## Ni$_5$Zn$_3$Ga$_2$ (R$\bar{3}$m)
DFT-r2SCAN results
density: 8.93 g cm⁻³
E$_{hull}$ (compound itself excluded from the hull): 7 meV per atom
cohesive energy: 3.65 eV/atom
DOS(E$_F$): 0.53 per eV per atom

## PtInSn (F$\bar{4}$3m), (110) slab
DFT-r2SCAN results
work function Φ: 4.56 eV